formula	space group	method	result
BaYAg2	P4/mmm	r2SCAN meta-GGA	imaginary dielectric function ε_2 (interband only) at 3 eV 10; imaginary dielectric function ε_2 (interband only) at 5 eV 4.2
YAu2GaAl	P4/nmm	r2SCAN meta-GGA	imaginary dielectric function ε_2 (interband only) at 0.5 eV 61; imaginary dielectric function ε_2 (interband only) at 0.75 eV 32; imaginary dielectric function ε_2 (interband only) at 1 eV 27; imaginary dielectric function ε_2 (interband only) at 1.25 eV 25; imaginary dielectric function ε_2 (interband only) at 1.5 eV 21; imaginary dielectric function ε_2 (interband only) at 2 eV 14